| crystal | system | functional | remark | trap energy E$_T$ − E$_V$ for the 0/-1 transition, with respect to the a-InGaZnO$_4$ valence band [eV] |
|---|---|---|---|---|
| indium substituting for silicon near the interface of amorphous SiO$_2$ on amorphous InGaZnO$_4$ | a-SiO$_2$ side, 5.8 Å from interface 2, site with 4 O nearest neighbors | TASK | one site in one model; one charge is only metastable; the same calculation in HSE06 missed its lab check | -0.08 |